Simulation summary

## one Cl atom on free-standing monolayer h-BN with a single N vacancy, the relaxed defect's two sides differ, and one is called the upper, where it lands from below
r²SCAN+rVV10 results
height above the sheet's mid-plane: -2.20 Å
Bader charge of Cl: -0.74 e
magnetic moment in the PAW sphere of Cl: 0.00 μB
shortest distance from the guest Cl to the sheet's B: 1.81 Å
largest displacement of an atom of the sheet: 1.11 Å
net spin moment: 0.00 μB